Simulation summary

Cd3 S6 Se1 Zn4 [R3m, rhombohedral] was studied in GGA-PBEsol, where its bulk elastic modulus equals 67 GPa. Ti3Ni3In2Ga [Amm2] was studied in MACE-MPA-0 (machine-learned potential), where its bulk elastic modulus equals 126 GPa. Within MACE-MPA-0 (machine-learned potential), C1 N2 Nb3 Ti1 [Immm, orthorhombic] is found to have a bulk elastic modulus of 276 GPa. As1 Cu3 Te4 [I-42m, tetragonal] was studied in PET-OMat-S (machine-learned potential), where its bulk elastic modulus equals 53 GPa. Al1 Cu1 Ir1 Ni1 [F-43m, cubic] was studied in MACE-MPA-0 (machine-learned potential), where its bulk elastic modulus equals 197 GPa. N3 Sc1 Y2 [Immm, orthorhombic] was studied in PET-OMat-S (machine-learned potential), where its bulk elastic modulus equals 163 GPa. Within GGA-PBEsol, Ra2 Rb2 S3 [C2/m, monoclinic] is found to have a bulk elastic modulus of 21 GPa. Within SevenNet-l3i5 (machine-learned potential), Ag1 Mg1 Sn2 Sr1 [I-4m2, tetragonal] is found to have a bulk elastic modulus of 40 GPa.